Simulation summary

BaAg$_4$Ga$_2$ (I4/mmm); DFT (r2SCAN); D$_{calc}$: 8.09 g/cm³; energy relative to competing phases: 138 meV/atom; atomization energy per atom: 2.86 eV atom⁻¹; DOS at the Fermi level: 0.41 per eV per atom
RbSnTe$_3$ (P$\bar{1}$); r2SCAN+rVV10; D$_{calc}$: 4.87 g/cm³; energy relative to competing phases: 37 meV/atom; atomization energy per atom: 2.91 eV atom⁻¹
LiRh$_4$Al$_3$ (Im$\bar{3}$m); DFT (r2SCAN); D$_{calc}$: 8.04 g/cm³; energy relative to competing phases: 15 meV/atom; atomization energy per atom: 5.24 eV atom⁻¹; DOS at the Fermi level: 0.26 per eV per atom
Sr$_2$GaO$_3$Br (P4/nmm); DFT (r2SCAN); D$_{calc}$: 5.19 g/cm³; energy relative to competing phases: 3 meV/atom; atomization energy per atom: 4.96 eV atom⁻¹
Sr$_2$Al$_2$SiO$_7$ (Cmm2); DFT (r2SCAN); D$_{calc}$: 3.78 g/cm³; energy relative to competing phases: 22 meV/atom; atomization energy per atom: 6.25 eV atom⁻¹
AgPb$_2$ (I4/mcm), spin polarisation off; DFT (r2SCAN); D$_{calc}$: 11.07 g/cm³; atomization energy per atom: 2.82 eV atom⁻¹; DOS at the Fermi level: 0.376 per eV per atom
AgAuSe (C2/m); DFT (r2SCAN); D$_{calc}$: 9.22 g/cm³; energy relative to competing phases: 7 meV/atom; atomization energy per atom: 3.07 eV atom⁻¹; DOS at the Fermi level: 0.06 per eV per atom
InSbTe$_3$ (P2/m), spin polarisation off; r2SCAN+rVV10; D$_{calc}$: 6.41 g/cm³; atomization energy per atom: 2.82 eV atom⁻¹; DOS at the Fermi level: 0.315 per eV per atom
Sc$_4$C$_3$ (I$\bar{4}$3d); DFT-PBEsol; D$_{calc}$: 3.95 g/cm³; energy relative to competing phases: -32 meV/atom
Nb$_3$V (Cmcm); DFT-PBEsol; D$_{calc}$: 8.34 g/cm³; energy relative to competing phases: 68 meV/atom; DOS at the Fermi level: 1.51 per eV per atom
VRuP$_2$ (P2$_1$/m); DFT (r2SCAN); D$_{calc}$: 6.56 g/cm³; energy relative to competing phases: 65 meV/atom; atomization energy per atom: 5.16 eV atom⁻¹; DOS at the Fermi level: 0.34 per eV per atom
MnFe$_4$ (Fmmm); DFT (r2SCAN); D$_{calc}$: 7.64 g/cm³; energy relative to competing phases: 86 meV/atom; atomization energy per atom: 4.29 eV atom⁻¹; DOS at the Fermi level: 0.78 per eV per atom